Cl6 K2 Pu1 in C2/m by v2-sregTM (remark: doubtful) → effective mass of electrons 4.13 m₀
La1 O3 Y1 in R-3, +1.5% biaxial strain in the (11-20) plane, other dimensions held by r²SCAN → effective mass of electrons 0.61 m₀